compound & case & theory & result \\
\hline
SiCl adsorbed on Rh(111) precovered with 7.9 CO per nm² & 1.01 nm² cell & rev-vdW-DF2 & shortest bond from adsorbate Si to surface Rh 2.28 Å; Si-Cl bond length within the adsorbate 2.01 Å \\
SiCl on Si-terminated MnP-type RhSi(011), axes b < a < c & - & rev-vdW-DF2 & shortest bond from adsorbate Si to surface Rh 2.41 Å; shortest bond from adsorbate Si to surface Si 2.51 Å; Si-Cl bond length within the adsorbate 2.09 Å \\